{"compound": "cubic Ag2O", "space_group": "Pn-3m", "system": "(111) surface, 11.1 Å film", "method": "LAK", "remark": "doubtful: it includes the strain energy of another functional's geometry", "specific surface energy [J/m^2]": 0.64}